the gas-phase reaction W(NMe2)6 → WH(NMe2)5 + MeN=CH2 was studied in transition-state theory on PBE0-D3(BJ) (remark: not checked against measurements), where its log10 of the high-pressure rate constant in s⁻¹ (200 °C) equals -13.5, its log10 of the high-pressure rate constant in s⁻¹ (300 °C) equals -8.7 and its log10 of the high-pressure rate constant in s⁻¹ (400 °C) equals -5.3.